Computed values

r²SCAN gives LaY2W2N7 (Cmc21) a B_0 of 140 GPa.

In experiments on TaC (cubic, Fm-3m), the formation enthalpy is -143.1 kJ/mol (298 K). r²SCAN gives WC-type TaC (P-6m2) a ΔH_f of -0.26 eV per atom.

r2SCAN+rVV10 gives Be2AlSbTe2 (Cc) a shear modulus G of 38 GPa and a Young's modulus E of 92 GPa.

r²SCAN gives Gd4CuHf2O12 (P-1) a shear modulus G of 72 GPa and a Young's modulus E of 189 GPa.